Computed values

- PrAlSn (I41md), +3% biaxial strain in the (001) plane: GGA-PBE relative change in the (001) interplanar spacing -1.914 %
- CrCuAl24 (C2/m): GGA-PBE unit cell dimension a 10.67 angstrom, cell length b 7.492 angstrom, unit-cell parameter c 10.72 angstrom, lattice angle β of the conventional cell 90.20 deg